Crystal & System & Method & Remark & Result \\
\hline
germanium–lead neutral-atom pair in isolation & lowest electronic state found, head-on collision, by centre-of-mass energy & scalar-relativistic Hartree-Fock & not checked against measurements; lacks spin-orbit coupling, which matters here & distance of closest approach r$_0$ at E = 1 eV 2.124 Å; distance of closest approach r$_0$ at E = 3 eV 1.969 Å; distance of closest approach r$_0$ at E = 10 eV 1.723 Å; distance of closest approach r$_0$ at E = 30 eV 1.454 Å; distance of closest approach r$_0$ at E = 100 eV 1.174 Å \\
technetium–tin neutral-atom pair in isolation & lowest electronic state found, head-on collision, by centre-of-mass energy & scalar-relativistic PBE0 & not checked against measurements & distance of closest approach r$_0$ at E = 1000 eV 0.703 Å; distance of closest approach r$_0$ at E = 3000 eV 0.504 Å \\